## the gas-phase reaction Al(CH3CH(CH2)CH3)2(acac) → Al(CH3CH(CH2)CH3)(acac)(CH3) + CH3CHCH2, acac: acetylacetonate
ωB97M-V//PBE0-D3(BJ) results
remark: this method missed its lab check on main-group barriers
activation enthalpy at 298 K (one step): 243.1 kJ/mol

## a random wurtzite Ga0.917B0.083N alloy
r²SCAN results
average Bader charge on Ga: 1.66 e
average Bader charge on B: 2.19 e
average Bader charge on N: -1.71 e

## inward transport of hydrogen atoms at the (111)-oriented copper surface, H coverage 2.0 atoms/nm², from the most stable surface site to the most stable subsurface site up to 2.15 Å deep, tunneling neglected
r²SCAN+rVV10 + harmonic transition-state theory on rescaled rev-vdW-DF2 geometries and vibrations results
log₁₀ k (T = 200 °C, k in s⁻¹): 4.1
log₁₀ k (T = 300 °C, k in s⁻¹): 5.7
log₁₀ k (T = 400 °C, k in s⁻¹): 6.8

## CaIn2 [P6_3/mmc, hexagonal], cell and coordinates from the r²SCAN meta-GGA
r²SCAN + Boltzmann transport with a constant mean free path results
remark: this method missed its lab check; the mean Hall coefficient's sign depends on the scattering that is assumed; the bands' parts of the mean Hall coefficient nearly cancel, so unequal scattering could change even its sign; so anisotropic that a polycrystal's value can lie far from the mean
ordinary R_H (B ∥ a, B → 0, 295 K): -1.96 ×10⁻¹⁰ m³/C
ordinary part of the weak-field Hall coefficient at 295 K for H//c (R_H < 0 if electron-like): -13.9 ×10⁻¹⁰ m³/C
ordinary Hall coefficient R_0 in the weak-field limit at 295 K, averaged over directions (negative for electron-like carriers): -5.93 ×10⁻¹⁰ m³/C

## monolayer MoS2 sandwiched between two WS2 monolayers with the bottom-to-top stacking sequence AbA CaC AcA, stacking listed bottom to top, anions in uppercase, layers strained to a common in-plane lattice constant
LDA results
remark: not checked against measurements
out-of-plane distance between the interfacial atomic planes of layers 1 and 2 from the bottom: 2.920 Å
out-of-plane distance between the interfacial atomic planes of layers 2 and 3 from the bottom: 2.936 Å

## SiHCH3 adspecies on the Si termination of tetragonal WSi2(112)
rev-vdW-DF2 results
nearest-neighbor distance from adsorbate Si to surface Si: 2.28 Å
d(Si_ads–W_surf), shortest: 2.62 Å
C–H bond length in the adsorbate: 1.10 Å
C–Si bond length in the adsorbate: 1.88 Å
Si–H bond length in the adsorbate: 1.50 Å

## adlayer of EtCp on Ir(111), supercell area of 1.03 nm²
RPBE//rev-vdW-DF2 results
remark: not checked against measurements; a forced packing, past saturation
adlayer formation energy per adsorbate at 3.9/nm², with gaseous CH4 and H2 as reference states: 8.80 eV

## amorphous InGaZnO4 of low density (4.75 g/cm³), O atom (neighbours Zn at 1.90 Å (which has 4 O), In at 2.05 Å (4 O), In at 2.10 Å (5 O); 2.63 Å from the defect) at interstitial H (charge 0; as H on metal; nearest metals In at 1.8 Å, Ga at 3.0 Å, Ga at 3.6 Å, Zn at 3.6 Å and Zn at 4.3 Å)
LAK on r²SCAN geometries results
remark: a learned potential made the glass; the structure isn't a minimum in HSE06; this form is never the stable one in HSE06
¹⁷O isotropic hfcc: -35.2 MHz
oxygen-17 principal hyperfine parameter A of smallest magnitude: -7.5 MHz
intermediate-magnitude principal component of the oxygen-17 hyperfine interaction: -8.3 MHz
largest-magnitude ¹⁷O A-tensor principal component: -89.7 MHz

## amorphous In2O3 with one added water molecule (intact or forming two hydroxyl groups), Fermi level at the conduction band minimum, against water vapour
HISS results
remark: a learned potential made the glass; not checked against measurements, and a related check on crystals missed; without dispersion
standard deviation over sites beside voids of the formation energy (charge 0, as two hydroxyls): 0.34 eV
standard deviation over sites beside voids of the formation energy (charge 0, as a whole molecule): 0.27 eV

## free-standing β-Ga2O3 (100) slab (C2/m phase) with 6 cation layers, indices based on a 12.2 × 3.0 × 5.8 Å unit cell, 2×1 supercell, coverage of 2 H2O per 35 Å² on each side
LDA on r²SCAN+rVV10 geometries results
remark: not checked against measurements
energy relative to the bulk β (C2/m) phase and free H2O at 0 K: -27.9 meV per cation

## gas-phase dissociation ZnMe(iPr) → Zn(iPr) + CH3
CCSD(T)//ωB97X-D3(BJ) results
remark: not checked against measurements
bond dissociation energy (BDE) at 0 K: 3.08 eV

## m-WO3(001) (clean), reaction MoO2Cl2 → MoO2Cl* + Cl* (dissociative adsorption), 1.08 nm² supercell
transition-state theory on ωB97M-V//r²SCAN+rVV10 results
remark: r2SCAN+rVV10 missed its lab check on barriers
log rate (base 10, s⁻¹ per free site) with the gas at 1 Torr as the initial state, at 300 °C: 3.8
log rate (base 10, s⁻¹ per free site) with the gas at 1 Torr as the initial state, at 400 °C: 3.2
base-10 logarithm of the rate constant (s⁻¹) at 100 °C, with the adsorbed state as the initial state: 4.8
base-10 logarithm of the rate constant (s⁻¹) at 200 °C, with the adsorbed state as the initial state: 6.3
base-10 logarithm of the rate constant (s⁻¹) at 300 °C, with the adsorbed state as the initial state: 7.2
base-10 logarithm of the rate constant (s⁻¹) at 400 °C, with the adsorbed state as the initial state: 7.8

## CH3CCCCH2 adsorbed on the Co/Si termination of CoSi2(110)
rev-vdW-DF2 results
remark: this method missed its lab check
formation energy relative to CH4(g) and H2(g): 5.21 eV

## monoclinic ZrO2 [P21/c], interstitial O next to interstitial O, charge +1, spin 1/2, about C1 symmetry, nucleus: Zr with 8 O at 2.05 to 2.83 Å, 2.83 Å from the atom with the most spin
DD-PBE0 on HSE06 geometries results
remark: the isotropic part lacks core polarization
⁹¹Zr anisotropic hyperfine coupling constant b (A∥ = a + 2b): -2.53 MHz

## amorphous Al2O3 with 7.2 OH per nm², tetrakis(dimethylamido)hafnium adsorbed on a full inhibitor layer of aniline (bound by aniline + OH* → C6H6N* + H2O; 4.5 per nm²), 1.11 nm² cell
transition-state theory on r²SCAN+rVV10 results
remark: not checked against measurements; one patch of a glass that a learned potential made; the slab has a lower form; with estimated vibrations
lg(k_des/s⁻¹), molecular desorption, T = 150 °C: 11.9

## hafnon (hafnium orthosilicate), V_Hf, charge -1, spin 1/2, about C1 symmetry, nucleus: O with 1 Si at 1.69 Å and 1 Hf at 2.36 Å, with the most spin
r²SCAN on HSE06 geometries results
remark: this charge is never the stable one; in a test radical the isotropic part was over 25% off the all-electron value
isotropic ¹⁷O HFCC: -87.2 MHz
anisotropic ¹⁷O hyperfine coupling constant b (A∥ = a + 2b): -118 MHz

## the aqueous cleavage of the Si-Si bond of SiH3-SiH3 (a cluster model of silicon) by water (helped by H3PO4), 3 further explicit waters, etchant at 1 mol/L, direct path with no adduct
PBE0-D3(BJ)/SMD//B3LYP-D4 results
remark: this method missed its lab check
Gibbs free energy of activation ΔG‡ at 25 °C for the greatest climb from the reactants or any previously reached minimum: 138.1 kJ/mol
log₁₀(k_TST/s⁻¹) per bond (25 °C, [etchant] = 1 M): -11.4

## zinc-blende AlP [F-43m], Ge on Al's site, charge +1, no free-carrier scattering, 1e20 defects/cm³
HSE06 (partly with r²SCAN force constants) + T-matrix and Boltzmann transport results
remark: the same calculation in r2SCAN missed its lab check on dopants that give free carriers; the defect's scattering is probably a little low
lattice thermal conductivity reduction at 300 K: 38 %
thermal resistivity increment ΔW (300 K): 5.9 m K/kW

## gas-phase dissociation AlH(NMe3)⁺ → Al(NMe3)⁺ + H
ωB97M-V//ωB97X-D3(BJ) results
remark: not checked against measurements
ΔE of dissociation at 0 K: 1.34 eV

## amorphous In-Ga-Zn oxide (In:Ga:Zn = 1:4:1), O atom (bonded to 2 Ga and 1 Zn; 3.36 Å from the defect) at an O vacancy holding one H (charge -1; as H on metal; the missing O was bonded to 3 Ga; nearest metals Ga at 1.8 Å, Ga at 2.0 Å, Ga at 2.3 Å, In at 2.8 Å and Ga at 2.9 Å)
r²SCAN results
remark: such values missed their lab check; a learned potential made the glass; metals trap two of the electrons, and in HSE06 such forms are almost never as stable as charge +1; includes a lasting rearrangement of the glass
¹⁷O quadrupole coupling constant (C_Q): 4.39 MHz
η_Q: 0.86

## O vacancy near the interface of amorphous Al2O3 on bixbyite In2O3(001), 7.3 Å into the bixbyite In2O3 from interface 1, total charge +1, reaction: H in the O vacancy → the vacancy + H on a nearby anion
r²SCAN results
remark: one path at one site in one model; only H's modes are counted; not checked against measurements
vibrational zero-point term in the forward activation barrier for ¹H: -0.040 eV
ΔE_ZPE‡ (forward, D): -0.028 eV
ZPVE correction to the reverse reaction barrier with H: -0.190 eV
ZPVE correction to the reverse reaction barrier with D: -0.134 eV
ΔE_ZPE (reaction, H): 0.150 eV
ZPE correction to the reaction energy (D): 0.106 eV

## amorphous In-Ga-Zn oxide (In:Ga:Zn = 2:1:1), O atom (bonded to 1 In, 1 Ga and 1 Zn; 2.22 Å from the defect) at an O vacancy (charge +2; the missing O was bonded to 3 In and 1 Zn; nearest metals Zn at 2.1 Å, In at 2.2 Å, In at 2.8 Å, In at 2.9 Å and Ga at 3.1 Å)
HSE06 on r²SCAN geometries results
remark: such values missed their lab check; a learned potential made the glass; includes a lasting rearrangement of the glass
¹⁷O quadrupole coupling constant (C_Q): 4.17 MHz

## clean Ru(0001), tetrakis(ethylmethylamido)hafnium adsorbed on a full inhibitor layer of butylphosphonic acid (bound by BuPO3H2 → PC4H10O3* + ½ H2; 5.7 per nm²), less one molecule per cell,, surface cell area 1.57 nm², p = 10 Pa
transition-state theory on rev-vdW-DF2//r²SCAN+rVV10 results
remark: not checked against measurements; the reference layer relaxed to a lower form; with estimated vibrations
log10 of the equilibrium fractional coverage by the intact molecule at 250 °C, ignoring reactions: -11.6

## aqueous cleavage of the Ge-O bond of Ge(OH)3-OH by H2O2 (keeping its O-O bond), with 3 extra explicit water molecules and 1 M etchant, via an associative route
ωB97M-V/SMD//B3LYP-D4 results
remark: this method missed its lab check
ΔG‡ component at 25 °C from the electronic energy in vacuum: -18.4 kJ/mol
continuum solvation contribution to ΔG‡ at 25 °C: 30.7 kJ/mol
ΔZPE term of the free-energy barrier ΔG‡ at 25 °C: -1.1 kJ/mol
thermal enthalpy term in the activation free energy at 25 °C: -3.9 kJ/mol
contribution of the entropy of activation to ΔG‡ at 25 °C (−TΔS‡): 59.4 kJ/mol

## silicon solute at the Σ9 (114)[1-10] coincidence-site-lattice symmetric tilt boundary in bcc tungsten, one solute per 0.85 nm² of boundary area
RPBE results
remark: the same calculation in r2SCAN missed its lab check
energy change on moving the solute from a substitutional site in bulk W to the most stable segregation site: -1.53 eV

## W_Al at the Σ5 (310)[001] STGB in L1₂ Al3Sc, one solute per 1.06 nm² of boundary area
RPBE results
remark: not checked against measurements
E_seg at the most stable segregation site, relative to a substitutional site in bulk Al3Sc (negative if bound): -1.32 eV

## hydroxylated rutile SnO2(110), with 4.7 terminal OH and 4.7 bridging OH per nm², after replacing 2.3 OH per nm² by F, reaction OH(surface) + HF(g) → F(surface) + H2O(g), 1.29 nm² cell
rev-vdW-DF2//r²SCAN+rVV10 results
remark: not checked against measurements; sensitive to the slab's thickness
coverage-averaged reaction energy, 0 → this coverage: -0.19 eV
ΔE_r averaged over the coverage interval starting at 0.8 nm⁻² and ending at this coverage: -0.19 eV

## porous OSG (SiCOH) network of composition Si27C18O45H54 with three Si atoms for every two methyl groups, one He atom, at the TS, bottleneck of one cell, d(center–nearest atom) = 2.95 Å in the unperturbed host, guest–host d_min = 2.96 Å for He···H
r²SCAN+rVV10 results
remark: the glass is a bond-switching model
net atomic charge on He (Bader): 0.00 e
largest single-atom displacement of the glass network: 0.08 Å
ΔE_strain of the amorphous host: 0.00 eV

## α-quartz SiO2 [P3221], As on Si's site next to a vacancy of O, net spin 1 μB at charge +2 and 0 μB at charge +1, in a metastable form at charge +2
DD-r²SCAN results
remark: such values missed their lab check
emission FWHM at 0 K for electron capture in charge state +2: 0.71 eV

## NbIr [Pmma, orthorhombic]
GGA-PBEsol results
remark: not checked against measurements; the lattice has imaginary phonons at 295 K in one or more functionals
(ρ₀λ)_a, constant mean free path: 10.6 ×10⁻¹⁶ Ω m²
(ρ₀λ)_b, constant mean free path: 6.52 ×10⁻¹⁶ Ω m²
product of bulk resistivity and electron mean free path for current along c, with constant mean free path: 8.11 ×10⁻¹⁶ Ω m²
direction-averaged ρ₀λ product (constant mean free path approximation): 8.10 ×10⁻¹⁶ Ω m²

## amorphous oxide of In and Zn in the atomic ratio 1:1, O atom (neighbours Zn at 2.04 Å (which has 4 O), In at 2.15 Å (6 O), In at 2.18 Å (6 O), In at 2.41 Å (6 O)), quenched sample no. 4, free of defects, convolved with a 1 eV broadening function, energies calibrated on the observed peak of ZnO
r²SCAN with half a core hole results
remark: such values missed their lab check; a learned potential made the glass
oxygen K-edge XAS onset (0.25 Mb cross-section threshold): 531.46 eV
O K-edge XAS intensity-weighted average energy (IWAE, 528–548 eV): 538.01 eV
position of the 1st of 3 absorption peaks at the O K edge: 534.3 eV
position of the 2nd of 3 oxygen K-edge absorption peaks: 536.3 eV
position of the 3rd of 3 oxygen K-edge X-ray absorption peaks: 538.5 eV

## lone Sb atom on a substrate-free pristine 1H-WSe2 single layer
rev-vdW-DF2 on r²SCAN+rVV10 geometries results
remark: not checked against measurements; assumes that the spin changes freely
barrier to cross the sheet from its landing position: 5.13 eV